formula	theory	remark	reaction energy relative to isolated adsorbed species, without coadsorbate interactions [eV]
ring-opening step cyclo[C(CH3)(NCH3)N(CH3)SiH]* -> SiHC(CH3)(NCH3)2* on the Co(0001) surface	r2SCAN+rVV10//rev-vdW-DF2	not checked against measurements; its magnetic state may differ from rev-vdW-DF2's	0.84